According to MACE-MPA-0 (machine-learned potential), InScLa$_{2}$O$_{6}$ [#225] has a lowest Γ-point phonon frequency excluding acoustic modes (imaginary reported as negative) of -283.2 1/cm.

At the PBEsol level, Al$_{2}$WTi [#47] shows a lowest Γ-point phonon frequency excluding acoustic modes (imaginary reported as negative) of 32.45 1/cm.

At the MACE-MPA-0 (machine-learned potential) level, HfCoLa$_{2}$O$_{6}$ [#123] shows a lowest Γ-point phonon frequency excluding acoustic modes (imaginary reported as negative) of -111.4 1/cm.

According to PET-MAD-S 1.6 (machine-learned potential), Ta$_{2}$W$_{2}$Ge$_{3}$Si$_{5}$ [#6] has a lowest Γ-point phonon frequency excluding acoustic modes (imaginary reported as negative) of 116.4 1/cm.